DFT results

formula & system & functional & remark & result \\
\hline
a-InGaZnO$_{4}$ (low density, 5.24 g/cc) & In atom (neighbours O at 2.16, 2.18, 2.19 and 2.33 Å; H at 1.73 Å; nearest metal In at 3.16 Å; 1.73 Å from the defect) at interstitial H (charge -1; as H on metal; nearest metals In at 1.7 Å, Ga at 3.1 Å, Ga at 3.5 Å, Zn at 3.7 Å and Ga at 3.7 Å) & LAK on r2SCAN geometries & such values missed their lab check, which had only other elements; a learned potential made the glass; usually not the lowest form at this charge; the sign means little, as η is near 1 & ¹¹⁵In quadrupolar coupling constant C_Q -443 MHz; EFG asymmetry parameter η 0.98 \\
the 180° domain wall on (100) in polar orthorhombic (Pca21) HfO2 & with the tetragonal pattern reversed and the polar layers in register & HSE06 on r2SCAN+rVV10 geometries & not checked against measurements & calculated bandgap (of a single domain, on the supercell's k-mesh) 6.11 eV; calculated bandgap (with the walls, on the supercell's k-mesh) 6.12 eV; valence band edge relative to the single-domain value -0.03 eV; conduction band edge relative to a single domain's -0.02 eV \\
SiO$_{2}$ (amorphous) & reaction Si-O + HCl → Si-Cl + H-O of one molecule with one Si-O bond, for one 1.63 Å Si–O bond chosen for its low-energy transition state, attacked Si coordinated by 4 O, leaving O by 2 Si, Si–O–Si angle 122° & PBE0-D3(BJ) on r2SCAN+rVV10 geometries & barely checked against measurements; a learned potential made the glass; probably about 0.2 eV too low, to judge by coupled cluster on molecules; the highest of 2 saddles & transition-state energy relative to the gas-phase molecule and pristine glass 0.76 eV; E$_{TS}$ − E(lowest state of the molecule beside the bond) 1.21 eV \\
(0001) face of ruthenium with 25% of its hcp hollows filled by oxygen in a 2×2 superstructure & C atom (bonded to 2 H, N and C; one of 2 alike) of intact adsorbed SiMe3(NEt2), surface coverage 0.99 nm⁻² & RPBE ΔSCF on r2SCAN+rVV10 geometries & its lab check passed, but had no case like this & C 1s core-electron binding energy (CEBE) from E$_{F}$ on a scale anchored to one measured line 285.30 eV \\
rocksalt-structured Al$_{0.67}$Sc$_{0.33}$N with substitutional In at a cation fraction of 16.7% & stress-free, Al$_{24}$Sc$_{16}$In$_{8}$N$_{48}$ SQS supercell, one configuration & r2SCAN+rVV10 & - & mean q$_{B}$(Al) 2.51 e; mean q$_{B}$(Sc) 1.91 e; mean q$_{B}$(In) 1.65 e; mean q$_{B}$(N) -2.17 e \\